Calculated properties

The (100) surface of orthorhombic CdBeSe2 in Pna2_1 (thickness t = 16.8 Å) was studied in TASK, where its theoretical smallest direct gap equals 3.282 eV.